We ran PET-OMat-S (machine-learned potential) on CoNiAu₂Sn₄ (space group P2/m, monoclinic) (ε_biax = +3% in the (100) plane) and found that its cell volume per atom is 20.8 Å^3/atom.
We ran PBEsol on Ba₈Sb₄OH₂ (space group I4/mmm, tetragonal) (ε_biax = -2.4% in the (001) plane) and found that its cell volume per atom is 32.3 Å^3/atom.
When tetragonal rutile VO₂ is calculated with LDA, the net spin moment is 0.31 μ_B/atom.
We ran PET-OMat-S (machine-learned potential) on WVO4 (space group Cmmm) (remark: doubtful: it relaxed to a cell whose proportions differ from the given one's by over 8%) and found that its Voigt–Reuss–Hill shear modulus is 81.62 GPa and its Hill-averaged Young's modulus is 216.8 GPa.